| Compound | Case | Functional | Remark | Highest filled level relative to the polar Pca21 film's (aligned at the anions) [eV] | Lowest empty level relative to the polar Pca21 film's (aligned at the anions) [eV] |
|---|---|---|---|---|---|
| polar orthorhombic (Pca21) ZrO2 with Sc on 6.25% of the cation sites and compensating vacancies on 1.56% of the O sites | clamped to the polar phase's (001) plane at -2% biaxial strain, in its own lowest orientation, one quasi-random Zr30Sc2O63 cell | HSE06 on r²SCAN+rVV10 geometries | not checked against measurements | -0.08 | -0.04 |
| Ti:ZrO<sub>2</sub> in the antipolar Pbca phase, 6.25 cation% Ti | coherent with the (111) plane of the polar phase at -3% biaxial strain, in its own most stable orientation, one SQS supercell (Zr<sub>30</sub>Ti<sub>2</sub>O<sub>64</sub>) | HSE06 on r²SCAN+rVV10 geometries | not checked against measurements | -0.10 | -0.10 |
| antipolar orthorhombic (Pbca) Hf<sub>0.5</sub>Zr<sub>0.5</sub>O<sub>2</sub> doped with 3.12 cat.% Mg, charge-compensated by oxygen vacancies on 1.56% of the O sites | coherent with the (111) plane of the polar phase at -2% biaxial strain, in its own most stable orientation, one SQS supercell (Zr<sub>16</sub>Hf<sub>15</sub>MgO<sub>63</sub>) | HSE06 on r²SCAN+rVV10 geometries | not checked against measurements | -0.12 | 0.09 |
| polar orthorhombic (Pca21) ZrO2 with Gd on 6.25% of the cation sites and compensating vacancies on 1.56% of the O sites | clamped to the polar phase's (111) plane at -1% biaxial strain, in its own lowest orientation, one quasi-random Zr30Gd2O63 cell | HSE06 on r²SCAN+rVV10 geometries | not checked against measurements; 4f levels left out | 0.00 | 0.00 |
| monoclinic P21/c Hf<sub>0.5</sub>Zr<sub>0.5</sub>O<sub>2</sub> with 6.25% cation-site Ga doping and 1.56% of O sites vacant for charge compensation | coherent with the (001) plane of the polar phase at +2% biaxial strain, in its own most stable orientation, one SQS supercell (Hf<sub>15</sub>Zr<sub>15</sub>Ga<sub>2</sub>O<sub>63</sub>) | HSE06 on r²SCAN+rVV10 geometries | not checked against measurements | 0.07 | 0.42 |
| polar orthorhombic (Pca21) HfO2 with uncompensated vacancies on 1.56% of the O sites | clamped to the polar phase's (001) plane at -2% biaxial strain, in its own lowest orientation, Hf32O63 cell | HSE06 on r²SCAN+rVV10 geometries | not checked against measurements | 0.02 | -0.07 |
| tetragonal (P42/nmc) HfO2 | clamped to the polar phase's (011) plane at +3% biaxial strain, in its own lowest orientation | HSE06 on r²SCAN+rVV10 geometries | not checked against measurements; the tetragonal cell is distorted, and is tetragonal only on average | 0.01 | -0.31 |
| polar orthorhombic (Pca21) ZrO2 with Sr on 3.12% of the cation sites and compensating vacancies on 1.56% of the O sites | clamped to the polar phase's (111) plane at +3% biaxial strain, in its own lowest orientation, one quasi-random Zr31SrO63 cell | HSE06 on r²SCAN+rVV10 geometries | not checked against measurements | 0.00 | 0.00 |
| antipolar orthorhombic (Pbca) Hf0.5Zr0.5O2 with Gd on 6.25% of the cation sites and compensating vacancies on 1.56% of the O sites | clamped to the polar phase's (111) plane at +2% biaxial strain, in its own lowest orientation, one quasi-random Hf15Zr15Gd2O63 cell | HSE06 on r²SCAN+rVV10 geometries | not checked against measurements; 4f levels left out | -0.07 | 0.19 |
| Ge-doped t-ZrO<sub>2</sub> (P42/nmc, 6.25% Ge on cation sites) | coherent with the (111) plane of the polar phase at -2% biaxial strain, in its own most stable orientation, one SQS supercell (Zr<sub>30</sub>Ge<sub>2</sub>O<sub>64</sub>) | HSE06 on r²SCAN+rVV10 geometries | not checked against measurements | -0.09 | 0.27 |
| antipolar orthorhombic (Pbca) Hf0.5Zr0.5O2 with Ca on 3.12% of the cation sites and compensating vacancies on 1.56% of the O sites | clamped to the polar phase's (111) plane at -1% biaxial strain, in its own lowest orientation, one quasi-random Zr16Hf15CaO63 cell | HSE06 on r²SCAN+rVV10 geometries | not checked against measurements | -0.13 | 0.18 |
| Si-doped monoclinic ZrO<sub>2</sub> (P21/c) with 6.25% of cation sites substituted | coherent with the (111) plane of the polar phase at -2% biaxial strain, in its own most stable orientation, one SQS supercell (Zr<sub>30</sub>Si<sub>2</sub>O<sub>64</sub>) | HSE06 on r²SCAN+rVV10 geometries | not checked against measurements; the polar phase is strongly distorted; the monoclinic phase is strongly distorted | -0.17 | 0.05 |
| monoclinic P21/c ZrO<sub>2</sub> with 6.25% cation-site Y doping and 1.56% of O sites vacant for charge compensation | coherent with the (111) plane of the polar phase at +2% biaxial strain, in its own most stable orientation, one SQS supercell (Zr<sub>30</sub>Y<sub>2</sub>O<sub>63</sub>) | HSE06 on r²SCAN+rVV10 geometries | not checked against measurements | -0.20 | 0.03 |
| cerium-doped Hf<sub>0.5</sub>Zr<sub>0.5</sub>O<sub>2</sub> in the polar Pca2_1 phase, Ce on 6.25% of cation sites | coherent with the (111) plane of the polar phase at -3% biaxial strain, in its own most stable orientation, one SQS supercell (Hf<sub>15</sub>Zr<sub>15</sub>Ce<sub>2</sub>O<sub>64</sub>) | HSE06 on r²SCAN+rVV10 geometries | not checked against measurements | 0.00 | 0.00 |
| Pca2₁ Hf<sub>0.5</sub>Zr<sub>0.5</sub>O<sub>2</sub> with 6.25% La on cation sites, compensated by vacancies on 1.56% of O sites | coherent with the (111) plane of the polar phase at -3% biaxial strain, in its own most stable orientation, one SQS supercell (Hf<sub>15</sub>Zr<sub>15</sub>La<sub>2</sub>O<sub>63</sub>) | HSE06 on r²SCAN+rVV10 geometries | not checked against measurements | -0.01 | 0.01 |
| tetragonal (P42/nmc) phase of ZrO<sub>2</sub> doped with Ca on 3.12% of cation sites, with 1.56% of the O sites vacant for charge compensation | coherent with the (111) plane of the polar phase at -3% biaxial strain, in its own most stable orientation, one SQS supercell (Zr<sub>31</sub>CaO<sub>63</sub>) | HSE06 on r²SCAN+rVV10 geometries | not checked against measurements; the tetragonal cell is distorted, and is tetragonal only on average | -0.18 | 0.24 |
| tetragonal (P42/nmc) phase of HfO<sub>2</sub> doped with Ba on 3.12% of cation sites, with 1.56% of the O sites vacant for charge compensation | coherent with the (111) plane of the polar phase at +2% biaxial strain, in its own most stable orientation, one SQS supercell (Hf<sub>31</sub>BaO<sub>63</sub>) | HSE06 on r²SCAN+rVV10 geometries | not checked against measurements; the tetragonal cell is distorted, and is tetragonal only on average | 0.00 | 0.28 |
| Pca2₁ Hf<sub>0.5</sub>Zr<sub>0.5</sub>O<sub>2</sub> with 6.25% Sc on cation sites, compensated by vacancies on 1.56% of O sites | coherent with the (001) plane of the polar phase at -3% biaxial strain, in its own most stable orientation, one SQS supercell (Hf<sub>15</sub>Zr<sub>15</sub>Sc<sub>2</sub>O<sub>63</sub>) | HSE06 on r²SCAN+rVV10 geometries | not checked against measurements | -0.17 | -0.12 |
| antipolar orthorhombic (Pbca) HfO<sub>2</sub> doped with 3.12 cat.% Mg, charge-compensated by oxygen vacancies on 1.56% of the O sites | coherent with the (001) plane of the polar phase at 0% biaxial strain, in its own most stable orientation, one SQS supercell (Hf<sub>31</sub>MgO<sub>63</sub>) | HSE06 on r²SCAN+rVV10 geometries | not checked against measurements | -0.08 | 0.01 |
| antipolar orthorhombic (Pbca) ZrO2 with Ba on 3.12% of the cation sites and compensating vacancies on 1.56% of the O sites | clamped to the polar phase's (001) plane at +2% biaxial strain, in its own lowest orientation, one quasi-random Zr31BaO63 cell | HSE06 on r²SCAN+rVV10 geometries | not checked against measurements | -0.13 | 0.02 |
| noncentrosymmetric orthorhombic Pca2₁ polymorph of ZrO<sub>2</sub> | in-plane lattice fixed to the polar phase's (111) plane at -3% biaxial strain, most stable orientation of this phase | HSE06 on r²SCAN+rVV10 geometries | not checked against measurements | 0.00 | 0.01 |
| tetragonal (P42/nmc) phase of Hf<sub>0.5</sub>Zr<sub>0.5</sub>O<sub>2</sub> doped with Y on 6.25% of cation sites, with 1.56% of the O sites vacant for charge compensation | coherent with the (001) plane of the polar phase at 0% biaxial strain, in its own most stable orientation, one SQS supercell (Hf<sub>15</sub>Zr<sub>15</sub>Y<sub>2</sub>O<sub>63</sub>) | HSE06 on r²SCAN+rVV10 geometries | not checked against measurements; the tetragonal cell is distorted, and is tetragonal only on average | -0.10 | 0.78 |
| silicon-doped HfO<sub>2</sub> in the polar Pca2_1 phase, Si on 6.25% of cation sites | coherent with the (001) plane of the polar phase at -3% biaxial strain, in its own most stable orientation, one SQS supercell (Hf<sub>30</sub>Si<sub>2</sub>O<sub>64</sub>) | HSE06 on r²SCAN+rVV10 geometries | not checked against measurements | -0.01 | 0.07 |
| antipolar orthorhombic (Pbca) Hf0.5Zr0.5O2 with Si on 6.25% of the cation sites | clamped to the polar phase's (111) plane at -2% biaxial strain, in its own lowest orientation, one quasi-random Hf15Zr15Si2O64 cell | HSE06 on r²SCAN+rVV10 geometries | not checked against measurements | 0.19 | -0.23 |